DFT results

| formula | case | functional | remark | result |
|---|---|---|---|---|
| TiN(111) (B1, N-terminated)/Cu(111) (A1) heterojunction | stacking from bottom to top, 9:13 coincidence cell, strain ≤ 0.8%, close-packed rows rotated by 14° from one crystal to the next | DFT (r2SCAN) | an idealized interface | interlayer spacing (between the lower TiN and the upper Cu) 1.76 Å; shortest N-Cu distance (between the lower TiN and the upper Cu) 1.92 Å; shortest Ti-Cu distance (between the lower TiN and the upper Cu) 2.80 Å |
| bcc Mo(110) / 1 atomic plane of hcp Ti(0001) / bcc Mo(110) junction | bottom layer first, 15, 14 and 15 surface cells matched in that order, strain at most 0.9%, close-packed rows parallel | DFT (r2SCAN) | an idealized interface; a layer is distorted or partly rebuilt | interlayer spacing (between the Ti and the upper Mo) 2.24 Å; shortest Ti-Mo distance (between the Ti and the upper Mo) 2.66 Å |
| fcc Cu(111) / Zr-terminated CuAl2-type Zr2Si(110) junction | stacking from bottom to top, 13:3 coincidence cell, strain ≤ 1.4%, close-packed rows rotated by 11° from one crystal to the next | DFT (r2SCAN) | an idealized interface | interlayer spacing (between the lower Cu and the upper Zr2Si) 0.60 Å; shortest Cu-Si distance (between the lower Cu and the upper Zr2Si) 2.33 Å; shortest Cu-Zr distance (between the lower Cu and the upper Zr2Si) 2.67 Å |
| the B20 CoSi(001) / 7 atomic planes of N-terminated rock-salt TiN(111) / B20 CoSi(001) junction | listed from the bottom up, matched at 5:12:5 surface cells, strained by up to 2.4%, each crystal's close-packed rows turned from the last one's by 7° then 7° | DFT (r2SCAN) | an idealized interface | interlayer spacing (between the TiN and the upper CoSi) 1.99 Å; shortest N-Si distance (between the TiN and the upper CoSi) 1.79 Å; shortest N-Co distance (between the TiN and the upper CoSi) 1.86 Å; shortest Ti-Si distance (between the TiN and the upper CoSi) 2.75 Å; shortest Ti-Co distance (between the TiN and the upper CoSi) 2.69 Å |
| the CsCl-type NiAl(110) / CsCl-type RhAl(110) junction | listed from the bottom up, strained by up to 2%, close-packed rows parallel | DFT (r2SCAN) | an idealized interface | interlayer spacing (between the lower NiAl and the upper RhAl) 2.07 Å; shortest Al-Al distance (between the lower NiAl and the upper RhAl) 2.93 Å; shortest Al-Rh distance (between the lower NiAl and the upper RhAl) 2.58 Å; shortest Ni-Al distance (between the lower NiAl and the upper RhAl) 2.48 Å; shortest Ni-Rh distance (between the lower NiAl and the upper RhAl) 2.91 Å |
| all-bcc W(110)/Ta(110)/W(110) junction with 4 atomic layers of Ta | bottom-to-top order, ≤2.7% strain, close-packed directions aligned | DFT (r2SCAN) | an idealized interface | interlayer spacing (between the Ta and the upper W) 2.28 Å; shortest Ta-W distance (between the Ta and the upper W) 2.79 Å |
| Al-terminated θ-CuAl2(110) / 6 atomic planes of rock-salt TiN(001) / Al-terminated θ-CuAl2(110) junction | bottom layer first, near-coincidence cell with 5, 12 and 5 surface unit cells, strain no more than 2.8%, twist angles between neighbouring crystals' close-packed directions θ1 = 16°, θ2 = 16° | DFT (r2SCAN) | an idealized interface; a lower structure may exist | interlayer spacing (between the lower CuAl2 and the TiN) 2.19 Å; shortest Al-N distance (between the lower CuAl2 and the TiN) 1.86 Å; shortest Al-Ti distance (between the lower CuAl2 and the TiN) 2.73 Å; shortest Cu-N distance (between the lower CuAl2 and the TiN) 1.95 Å; shortest Cu-Ti distance (between the lower CuAl2 and the TiN) 2.67 Å |
| fcc Cu(111) / 11 atomic planes of Ta-terminated WC-type TaN(0001) / fcc Cu(111) junction | lowest layer named first, shared in-plane supercell holding 4:3:4 surface cells, peak strain 0.4%, angle between close-packed rows across the lower interface 30°, across the upper 30°, metal on both sides oriented alike | DFT (r2SCAN) | an idealized interface | interlayer spacing (between the lower Cu and the TaN) 2.30 Å; shortest Cu-N distance (between the lower Cu and the TaN) 3.83 Å; shortest Cu-Ta distance (between the lower Cu and the TaN) 2.54 Å |
| hcp Ru(0001) / Os2Al3-type Os2Al3(110) junction | stacking from bottom to top, 15:3 coincidence cell, strain ≤ 1.3%, close-packed rows rotated by 26° from one crystal to the next | DFT (r2SCAN) | an idealized interface | interlayer spacing (between the lower Ru and the upper Os2Al3) 2.31 Å; shortest Ru-Al distance (between the lower Ru and the upper Os2Al3) 2.46 Å; shortest Ru-Os distance (between the lower Ru and the upper Os2Al3) 2.52 Å |
| fcc Ir(111) / 4 atomic planes of fcc Al(111) / fcc Ir(111) junction | listed from the bottom up, strained by up to 2.5%, close-packed rows parallel, the two leads twinned | DFT (r2SCAN) | an idealized interface; a layer is distorted or partly rebuilt | interlayer spacing (between the Al and the upper Ir) 2.01 Å; shortest Al-Ir distance (between the Al and the upper Ir) 2.56 Å |
| L12 Al3Sc(111) / 4 atomic planes of rock-salt TiN(001) / L12 Al3Sc(111) junction | bottom/middle/top, coincidence cell of 3:10:3 surface cells, strained by ≤ 2.3%, parallel close-packed rows, top and bottom leads aligned | DFT (r2SCAN) | an idealized interface | interlayer spacing (between the lower Al3Sc and the TiN) 2.56 Å; shortest Al-N distance (between the lower Al3Sc and the TiN) 2.08 Å; shortest Al-Ti distance (between the lower Al3Sc and the TiN) 2.81 Å; shortest Sc-N distance (between the lower Al3Sc and the TiN) 2.35 Å; shortest Sc-Ti distance (between the lower Al3Sc and the TiN) 3.02 Å |
| the fcc Ir(111) / 4 atomic planes of CsCl-type NiAl(110) / fcc Ir(111) junction | listed from the bottom up, matched at 13:7:13 surface cells, strained by up to 1.8%, close-packed rows parallel, the two leads twinned | DFT (r2SCAN) | an idealized interface | interlayer spacing (between the NiAl and the upper Ir) 2.16 Å; shortest Al-Ir distance (between the NiAl and the upper Ir) 2.49 Å; shortest Ni-Ir distance (between the NiAl and the upper Ir) 2.54 Å |